Simulation summary

formula	symmetry	method	remark	result	observed
KYS₂	No. 166	r2SCAN and r2SCAN+rVV10	-	ε_∞ 4.46; ε_0 − ε_∞ 6.14; index of refraction 2.11; birefringence Δn 0.244; normal-incidence reflectance below the band gap 0.128; electronic polarizability 13.0 Å³ per formula unit	-
Sr₂Mn₂OSe₂F₂	No. 139	HSE06	-	ε_∞ 4.60; index of refraction 2.14; birefringence Δn 0.222; normal-incidence reflectance below the band gap 0.132; electronic polarizability 21.0 Å³ per formula unit	-
ZnMnCr4Se8	F-43m	HSE06	-	ε_∞ 8.83; index of refraction 2.97; birefringence Δn 0.000; normal-incidence reflectance below the band gap 0.246; electronic polarizability 51.4 Å³ per formula unit	-
Y₆TaO₁₂	No. 148	r2SCAN and PBEsol	-	ε_∞ 8.35; ε_0 − ε_∞ 12.8; index of refraction 2.89; birefringence Δn 0.436; normal-incidence reflectance below the band gap 0.236; electronic polarizability 43.6 Å³ per formula unit	-
indium titanate	No. 63	r2SCAN	-	ε_∞ 4.44; ε_0 − ε_∞ 16.4; index of refraction 2.11; birefringence Δn 0.050; normal-incidence reflectance below the band gap 0.127; electronic polarizability 13.6 Å³ per formula unit	-
MgZn₄S₅	No. 156	r2SCAN	-	ε_∞ 5.03; ε_0 − ε_∞ 3.03; index of refraction 2.24; birefringence Δn 0.003; normal-incidence reflectance below the band gap 0.147; electronic polarizability 27.6 Å³ per formula unit	-
KPbPS₄	No. 62	r2SCAN and r2SCAN+rVV10	has imaginary modes	ε_∞ 5.01; index of refraction 2.24; birefringence Δn 0.351; normal-incidence reflectance below the band gap 0.146; electronic polarizability 24.4 Å³ per formula unit; maximum polar LO phonon wavenumber 587 cm-1	-
LiSrTa₂O₆(OH)	No. 40	HSE06	-	ε_∞ 3.81; index of refraction 1.95; birefringence Δn 0.120; normal-incidence reflectance below the band gap 0.104; electronic polarizability 16.6 Å³ per formula unit	-
Ga2GeO5	Pnnm	r2SCAN	-	ε_∞ 3.28; ε_0 − ε_∞ 5.44; index of refraction 1.81; birefringence Δn 0.017; normal-incidence reflectance below the band gap 0.083; electronic polarizability 10.1 Å³ per formula unit	-
K₂GdF₅	No. 62	HSE06	-	ε_∞ 2.08; index of refraction 1.44; birefringence Δn 0.015; normal-incidence reflectance below the band gap 0.033; electronic polarizability 8.25 Å³ per formula unit	-
MnCrF₄	No. 14	r2SCAN+U and HSE06	-	ε_∞ 2.34; ε_0 − ε_∞ 4.44; index of refraction 1.53; birefringence Δn 0.019; normal-incidence reflectance below the band gap 0.044; electronic polarizability 5.78 Å³ per formula unit	-
Ca₂CrNbO₆	No. 14	HSE06	-	ε_∞ 4.63; index of refraction 2.15; birefringence Δn 0.016; normal-incidence reflectance below the band gap 0.134; electronic polarizability 15.0 Å³ per formula unit	-
erbium manganite	No. 62	HSE06	-	ε_∞ 4.90; index of refraction 2.21; birefringence Δn 0.084; normal-incidence reflectance below the band gap 0.143; electronic polarizability 7.50 Å³ per formula unit	-
manganese(II) metaphosphate	No. 15	HSE06	-	ε_∞ 2.64; index of refraction 1.63; birefringence Δn 0.019; normal-incidence reflectance below the band gap 0.057; electronic polarizability 9.22 Å³ per formula unit	MnP2O6 (amorphous): refractive index = 1.577 (at 546.06 nm, melt-quenched glass)
CaBi₂O(BO₃)₂	No. 62	r2SCAN and r2SCAN+rVV10	-	ε_∞ 4.29; ε_0 − ε_∞ 15.0; index of refraction 2.07; birefringence Δn 0.158; normal-incidence reflectance below the band gap 0.122; electronic polarizability 18.7 Å³ per formula unit	-
barium aluminate	No. 182	HSE06	-	ε_∞ 2.77; index of refraction 1.66; birefringence Δn 0.011; normal-incidence reflectance below the band gap 0.062; electronic polarizability 9.24 Å³ per formula unit	BaAl2O4 (P63): refractive index = 1.683 (at 589 nm)
KPdPS₄	No. 136	r2SCAN and r2SCAN+rVV10	-	ε_∞ 4.14; ε_0 − ε_∞ 1.71; index of refraction 2.03; birefringence Δn 0.343; normal-incidence reflectance below the band gap 0.116; electronic polarizability 23.3 Å³ per formula unit	-
chenite (Pb₄Cu(SO₄)₂(OH)₆)	-	r2SCAN and HSE06	-	ε_∞ 3.35; ε_0 − ε_∞ 12.3; index of refraction 1.83; birefringence Δn 0.056; normal-incidence reflectance below the band gap 0.086; electronic polarizability 34.7 Å³ per formula unit	refractive index = 1.871 (chenite, single crystal, at 589 nm, least principal value)
MgBeSi₂As₄	No. 82	HSE06	-	ε_∞ 9.05; index of refraction 3.01; birefringence Δn 0.057; normal-incidence reflectance below the band gap 0.251; electronic polarizability 29.4 Å³ per formula unit	-
MnFeV₄O₁₂	No. 5	r2SCAN+U and HSE06	-	ε_∞ 4.20; ε_0 − ε_∞ 4.65; index of refraction 2.05; birefringence Δn 0.036; normal-incidence reflectance below the band gap 0.118; electronic polarizability 30.7 Å³ per formula unit	-
C14H8Ag2N8	P-1	r2SCAN and r2SCAN+rVV10	-	ε_∞ 3.47; ε_0 − ε_∞ 1.86; index of refraction 1.86; birefringence Δn 0.601; normal-incidence reflectance below the band gap 0.091; electronic polarizability 37.3 Å³ per formula unit	-
SrBi₆V₄O₂₀	No. 2	r2SCAN	-	ε_∞ 4.95; ε_0 − ε_∞ 32.8; index of refraction 2.23; birefringence Δn 0.112; normal-incidence reflectance below the band gap 0.144; electronic polarizability 62.7 Å³ per formula unit	-
Rb₆Si₁₀O₂₃	No. 38	HSE06	-	ε_∞ 2.33; index of refraction 1.53; birefringence Δn 0.005; normal-incidence reflectance below the band gap 0.043; electronic polarizability 45.0 Å³ per formula unit	-
Sr₆CuRu₂O₁₂	No. 12	HSE06	-	ε_∞ 4.93; index of refraction 2.22; birefringence Δn 0.128; normal-incidence reflectance below the band gap 0.143; electronic polarizability 39.2 Å³ per formula unit	-
AgMn(PO₄)₂	No. 12	HSE06	-	ε_∞ 4.54; index of refraction 2.13; birefringence Δn 0.339; normal-incidence reflectance below the band gap 0.130; electronic polarizability 17.9 Å³ per formula unit	-
Ag₂SiS₃	No. 15	r2SCAN	-	ε_∞ 6.46; ε_0 − ε_∞ 6.90; index of refraction 2.54; birefringence Δn 0.348; normal-incidence reflectance below the band gap 0.189; electronic polarizability 19.8 Å³ per formula unit	-
Sr₂Ag₂ZrS₅	No. 12	HSE06	-	ε_∞ 6.56; index of refraction 2.56; birefringence Δn 0.264; normal-incidence reflectance below the band gap 0.192; electronic polarizability 35.0 Å³ per formula unit	-
Ca₂MnAs₂	No. 36	HSE06	-	ε_∞ 8.20; index of refraction 2.86; birefringence Δn 0.067; normal-incidence reflectance below the band gap 0.233; electronic polarizability 20.6 Å³ per formula unit	-
GaRuF6	R-3	HSE06	-	ε_∞ 2.59; index of refraction 1.61; birefringence Δn 0.017; normal-incidence reflectance below the band gap 0.054; electronic polarizability 7.85 Å³ per formula unit	-
Ge(BF4)2	C2	r2SCAN and r2SCAN+rVV10	-	ε_∞ 2.22; ε_0 − ε_∞ 9.51; index of refraction 1.49; birefringence Δn 0.070; normal-incidence reflectance below the band gap 0.039; electronic polarizability 8.82 Å³ per formula unit	-
Ba₂NdBiO₆	No. 12	HSE06	-	ε_∞ 4.15; index of refraction 2.04; birefringence Δn 0.020; normal-incidence reflectance below the band gap 0.117; electronic polarizability 20.4 Å³ per formula unit	-
spinel CoFe2O4	Fd-3m	HSE06	-	ε_∞ 5.11; index of refraction 2.26; birefringence Δn 0.000; normal-incidence reflectance below the band gap 0.149; electronic polarizability 10.4 Å³ per formula unit	refractive index = 2.48 (at 589 nm)